Calculated properties

Calculations on rhombohedral InScO<sub>3</sub> (No. 155) with PBE yield a formation energy from the elements of -2.48 eV per atom.
Calculations on hexagonal TaN (No. 194) with PBE (remark: doubtful: it includes the strain energy of another functional's geometry) yield a formation energy from the elements of -0.92 eV per atom. Measurements on TaN (phase not stated) find a formation enthalpy of -58.2 kcal/mol (298 K).